crystal, system, method, remark, harmonic wavenumber of the lowest mode in the band [1/cm], ν̃_harm of the band's highest-wavenumber component [1/cm], band position in the harmonic approximation with the electric vector perpendicular to the surface [1/cm], harmonic vibrational frequency (E ∥ surface) [1/cm]
low-cristobalite SiO2(101) (single-silanol coverage: 4.9 nm⁻²), "band of the symmetric C-H stretch of CH2 bonded to two C (mixed with the C-H stretch of CH bonded to two C and Ir; the higher in wavenumber of 2 such; 2 modes per cell) at the reacting site after the step O-H* + Ir(EtCp)(cod) → O-Ir(cod)* + EtCpH (cod = 1,5-cyclooctadiene), 1.6 nm² cell", r2SCAN+rVV10, such values missed their lab check in r2SCAN+rVV10; the product may have lower forms, 3027, 3033, 3032, 3027